Calculated properties

PBE predicts that CrWN2 [No. 164] (remark: doubtful) has a formation energy of -0.34 eV per atom. SevenNet-l3i5 (machine-learned potential) predicts that TiInP2 [P4/mmm] has a formation energy of -0.42 eV per atom. vdW-DF-cx predicts that Li2Sr [Fd-3m] has a formation energy of -0.05 eV per atom. AM05 gives Mn3Sn [P63/mmc] (spins ferromagnetic) a formation energy of 0.11 eV per atom. PBE gives mercuric sulfide [No. 194] (remark: doubtful: it includes the strain energy of another functional's geometry) a formation energy of 0.07 eV per atom. As measured, HgS (phase not stated) has a formation enthalpy of -58.16 kJ/mol (298 K). r2SCAN+rVV10 predicts that SnPb2CGe2 [I-4m2] (remark: doubtful: it includes the strain energy of another functional's geometry) has a formation energy of 0.68 eV per atom. PBEsol predicts that SrAl2HfO6 [P4/mmm] has a formation energy of -3.04 eV per atom. PBE gives Pt4CoAl3 [No. 156] (remark: doubtful: it includes the strain energy of another functional's geometry) a formation energy of -0.53 eV per atom.